Computed values

crystal & space group & case & theory & vacuum work function [eV] \\
\hline
TiCo₂Be(110) slab & Fm-3m & 3.9 Å film & r²SCAN & 4.28 \\
CoFe & - & (010) film, about 10 Å thick ({110} on the underlying cubic axes), with Mn for the outermost Fe & GGA-PBEsol & 4.95 \\
TaMo & Pm-3m & (110) surface, 13.6 Å film & GGA-PBE & 4.67 \\
C14 Laves phase CaLi₂(10-10) slab & - & 15.9 Å film & r²SCAN & 2.87 \\